First-principles data

Q: What does LDA give for GaAl2B2P5 (Imm2, #44)?
A: The computed energy band gap is 0.75 eV.